We ran B2GP-PLYP-D3(BJ)//ωB97X-D3(BJ) on gaseous Ta(NtBu)H3 (name: (tert-butylimido)trihydridotantalum) (remark: not checked against measurements) and found that its vertical ionization energy is 9.82 eV, its adiabatic IP (cation undergoes rearrangement) is 8.26 eV, its VEA is 0.33 eV, its adiabatic electron affinity EA_ad is 0.60 eV and its negative-ion vertical detachment energy is 0.93 eV.
We ran B2GP-PLYP-D3(BJ)//ωB97X-D3(BJ) on gaseous Mg(NMe2)2 (name: bis(dimethylamido)magnesium) (remark: not checked against measurements) and found that its vertical ionization energy is 7.46 eV, its adiabatic ionization energy is 7.20 eV, its adiabatic electron affinity EA_ad is 0.44 eV and its negative-ion vertical detachment energy is 1.04 eV.
When gaseous ZnMe(StBu) (name: (tert-butanethiolato)(methyl)zinc) is calculated with ωB97M-V//ωB97X-D3(BJ) (remark: not checked against measurements), the vertical ionization energy is 8.45 eV, the adiabatic ionization energy is 8.29 eV, the adiabatic electron affinity EA_ad is 0.00 eV and the negative-ion vertical detachment energy is 0.88 eV.
We ran ωB97M-V//ωB97X-D3(BJ) on gaseous (SiF3)2O (name: hexafluorodisiloxane) and found that its vertical ionization energy is 14.41 eV and its adiabatic ionization energy is 13.14 eV.
We ran r2SCAN-D4//ωB97X-D3(BJ) on gaseous ZrF4(C2H4) (name: (ethylene)tetrafluorozirconium) (remark: not checked against measurements) and found that its vertical ionization energy is 11.27 eV, its adiabatic ionisation energy (cation relaxes to weakly associated fragments) is 9.97 eV, its adiabatic electron affinity EA_ad is 1.27 eV and its negative-ion vertical detachment energy is 2.66 eV.
We ran r2SCAN-D4//ωB97X-D3(BJ) on gaseous HfCl4 (name: hafnium tetrachloride) (remark: not checked against measurements) and found that its vertical ionization energy is 11.15 eV, its adiabatic ionization energy is 11.20 eV, its VEA is 0.45 eV, its adiabatic electron affinity EA_ad is 1.12 eV and its negative-ion vertical detachment energy is 2.33 eV.
When gaseous Bi(SH)3 (name: tris(sulfanyl)bismuth) is calculated with B2GP-PLYP-D3(BJ)//ωB97X-D3(BJ) (remark: not checked against measurements), the vertical ionization energy is 8.99 eV, the adiabatic ionization energy is 8.46 eV, the VEA is 0.69 eV, the adiabatic electron affinity EA_ad is 1.47 eV and the negative-ion vertical detachment energy is 2.79 eV.
When gaseous SnMe3(NSi2H6) (name: (disilylamido)trimethyltin) is calculated with PBE0-D3(BJ)//ωB97X-D3(BJ) (remark: not checked against measurements), the vertical ionization energy is 8.56 eV and the adiabatic ionization energy is 8.13 eV.